{"formula": "gas-phase dissociative electron attachment e⁻ + toluene → CH2Ph⁻ + H", "xc": "ωB97M-V//ωB97X-D3(BJ)", "remark": "not checked against measurements", "reaction threshold energy from thermochemistry at 0 K [eV]": 2.96}
{"formula": "gas-phase electron-impact dissociative ionization e + SO(OH)2 → SO(OH)⁺ + OH + 2e", "case": "parent molecule: sulfurous acid", "xc": "ωB97M-V//ωB97X-D3(BJ)", "remark": "not checked against measurements", "reaction threshold energy from thermochemistry at 0 K [eV]": 11.89}
{"formula": "gas-phase dissociative electron attachment e⁻ + Ir(MeCp) → Ir + MeCp⁻", "xc": "ωB97M-V//ωB97X-D3(BJ)", "remark": "not checked against measurements; includes a large, rough spin-orbit shift", "reaction threshold energy from thermochemistry at 0 K [eV]": 1.22}
{"formula": "dissociative ionization of gas-phase PO(OH) by electron impact to give P(OH)⁺ + O + 2e⁻", "xc": "B2GP-PLYP-D3(BJ)//ωB97X-D3(BJ)", "remark": "not checked against measurements", "reaction threshold energy from thermochemistry at 0 K [eV]": 15.40}
{"formula": "the gas-phase dissociative ionization e⁻ + Mo(EtCp)(CO)2(NO) → Mo(EtCp)(CO)2 + NO⁺ + 2 e⁻", "xc": "B2GP-PLYP-D3(BJ)//ωB97X-D3(BJ)", "remark": "not checked against measurements", "reaction threshold energy from thermochemistry at 0 K [eV]": 13.34}
{"formula": "the gas-phase dissociative electron attachment e⁻ + CrOCl → CrO + Cl⁻", "xc": "CCSD(T)//ωB97X-D3(BJ)", "remark": "not checked against measurements; some of this molecule's thresholds have a large triples correction", "reaction threshold energy from thermochemistry at 0 K [eV]": 0.98}
{"formula": "the gas-phase dissociative ionization e⁻ + Co(CO)2(NO)(PH3) → Co(CO)2(PH3) + NO⁺ + 2 e⁻", "xc": "r²SCAN-D4//ωB97X-D3(BJ)", "remark": "not checked against measurements", "reaction threshold energy from thermochemistry at 0 K [eV]": 12.33}
{"formula": "gas-phase electron-impact dissociative ionization e + CuCl(OH) → CuCl⁺ + OH + 2e", "xc": "B2GP-PLYP-D3(BJ)//ωB97X-D3(BJ)", "remark": "not checked against measurements", "reaction threshold energy from thermochemistry at 0 K [eV]": 11.94}
{"formula": "gas-phase dissociative electron attachment e⁻ + InMeBr2 → InMeBr + Br⁻", "xc": "PBE0-D3(BJ)//ωB97X-D3(BJ)", "remark": "not checked against measurements", "reaction threshold energy from thermochemistry at 0 K [eV]": 0.13}
{"formula": "PdH⁻ + H dissociation channel of electron attachment to an isolated PdH2 molecule", "xc": "r²SCAN-D4//ωB97X-D3(BJ)", "remark": "not checked against measurements; a species has a lower, rearranged form", "reaction threshold energy from thermochemistry at 0 K [eV]": 0.06}
{"formula": "gas-phase electron-impact dissociative ionization e + SiH(NH2)2 → SiH(NH2)⁺ + NH2 + 2e", "xc": "r²SCAN-D4//ωB97X-D3(BJ)", "remark": "not checked against measurements", "reaction threshold energy from thermochemistry at 0 K [eV]": 11.13}
{"formula": "gas-phase dissociative electron attachment e⁻ + Ir(Me-amd)(C2H4) → Ir(Me-amd)⁻ (rearranged) + C2H4", "case": "Me-amd: N,N'-dimethylacetamidinato", "xc": "r²SCAN-D4//ωB97X-D3(BJ)", "remark": "not checked against measurements; includes a large, rough spin-orbit shift", "reaction threshold energy from thermochemistry at 0 K [eV]": 1.86}
{"formula": "process RuOBr4(g) + e⁻ → RuBr4(g) + O⁺(g) + 2e⁻", "xc": "r²SCAN-D4//ωB97X-D3(BJ)", "remark": "not checked against measurements", "reaction threshold energy from thermochemistry at 0 K [eV]": 17.33}
{"formula": "dissociative ionization of gas-phase GeH3F by electron impact to give GeH3⁺ + F + 2e⁻", "xc": "ωB97M-V//ωB97X-D3(BJ)", "remark": "not checked against measurements", "reaction threshold energy from thermochemistry at 0 K [eV]": 13.22}
{"formula": "gas-phase dissociative ionization e⁻ + InMe2(OSiMe3) → InMe(OSiMe3) + CH3⁺ + 2 e⁻", "xc": "ωB97M-V//ωB97X-D3(BJ)", "remark": "not checked against measurements", "reaction threshold energy from thermochemistry at 0 K [eV]": 12.42}
{"formula": "Cl atom elimination upon electron attachment to isolated GaCl3(PH3) yielding GaCl2(PH3)⁻ as fragments held weakly together", "xc": "B2GP-PLYP-D3(BJ)//ωB97X-D3(BJ)", "remark": "not checked against measurements", "reaction threshold energy from thermochemistry at 0 K [eV]": 1.69}
{"formula": "gas-phase dissociative electron attachment e⁻ + SiH3(StBu) → SiH3 + StBu⁻", "xc": "CCSD(T)//ωB97X-D3(BJ)", "remark": "not checked against measurements", "reaction threshold energy from thermochemistry at 0 K [eV]": 1.52}
{"formula": "gas-phase dissociative ionization e⁻ + RuCpH(CO)2 → RuCpH(CO) + CO⁺ + 2 e⁻", "xc": "ωB97M-V//ωB97X-D3(BJ)", "remark": "not checked against measurements", "reaction threshold energy from thermochemistry at 0 K [eV]": 16.52}
{"formula": "process SnFBr(g) + e⁻ → SnBr(g) + F⁺(g) + 2e⁻", "xc": "r²SCAN-D4//ωB97X-D3(BJ)", "remark": "not checked against measurements", "reaction threshold energy from thermochemistry at 0 K [eV]": 22.59}
{"formula": "the gas-phase dissociative ionization e⁻ + Mo(CO)3(PH3) → Mo(CO)3 + PH3⁺ + 2 e⁻", "xc": "PBE0-D3(BJ)//ωB97X-D3(BJ)", "remark": "not checked against measurements", "reaction threshold energy from thermochemistry at 0 K [eV]": 11.06}
{"formula": "gas-phase dissociative ionization e⁻ + nBuSH → CH3CH2CH2CHSH + H⁺ + 2 e⁻", "case": "parent molecule: 1-butanethiol", "xc": "ωB97M-V//ωB97X-D3(BJ)", "remark": "not checked against measurements", "reaction threshold energy from thermochemistry at 0 K [eV]": 17.41}
{"formula": "LuH2 + H⁻ channel of DEA to gaseous LuH3", "xc": "CCSD(T)//ωB97X-D3(BJ)", "remark": "not checked against measurements", "reaction threshold energy from thermochemistry at 0 K [eV]": 2.37}
{"formula": "electron-induced heterolytic cleavage BH3 → BH2⁺ + H⁻ in the gas phase", "xc": "B2GP-PLYP-D3(BJ)//ωB97X-D3(BJ)", "remark": "not checked against measurements", "reaction threshold energy from thermochemistry at 0 K [eV]": 12.11}
{"formula": "dissociative ionization of gas-phase RhF(OH) by electron impact to give Rh(OH)⁺ + F + 2e⁻", "xc": "CCSD(T)//ωB97X-D3(BJ)", "remark": "not checked against measurements; a ground state's spin is unsure", "reaction threshold energy from thermochemistry at 0 K [eV]": 12.80}